First-principles data

Q: What does HSE06 give for an O dangling bond (backed by one Si) near the interface of SiO2 on Si(110) (5.8 Å into the amorphous SiO2 from interface 1) (remark: one site in one model; one charge is only metastable; this method missed its lab check; includes rebonding)?
A: The vertical level above valence band of Si (charge 0 to -1) is 1.08 eV, the relaxation energy after the vertical transition (charge 0 to -1) is 1.49 eV and the mass-weighted displacement ΔQ between the charge states (0/-1) is 10.3 amu^½ Å.

Q: What does HSE06 give for near-interface V_O in a HfO₂/SiO₂/Si(110) heterostructure (3.5 Å into the amorphous HfO2 from interface 2, the first interface of SiO2 with HfO2, at a site bonded to 3 Hf) (remark: one site in one model; one charge is only metastable; the glass itself may hold the carrier; the defect moves or rebonds away from this site; a nearby site is lower; a lower state of another sort isn't counted; this method missed its lab check; includes rebonding)?
A: The vertical level above valence band of Si (charge 0 to +1) is 0.55 eV and the mass-weighted displacement ΔQ between the charge states (+1/0) is 18.4 amu^½ Å.